ruthenium (space group P6₃/mmc, no. 194), Al_Ru + O_i defect complex, 96-site cell, 1.72 Å separation, no common host neighbours, O with 3 Ru neighbours by r2SCAN -> minimum O-Ru distance 1.94 angstrom
aqueous Si–Si hydrolysis of the silicon model cluster SiH(SiH₃)₂–SiH₃, model with 2 extra explicit waters, reacting directly in pure water without forming an adduct by r2SCAN-D4/SMD//B3LYP-D4 (remark: this method missed its lab check) -> complexation free energy at 25 °C (reactant complex minus separated reactants) 23.2 kJ mol⁻¹, ΔG_TS (relative to separated reactants, Si-O formation, Si-Si cleavage, H transfer, T = 25 °C) 146.0 kJ mol⁻¹, relative Gibbs energy of the post-reaction complex (25 °C, separated reactants as zero) -24.2 kJ mol⁻¹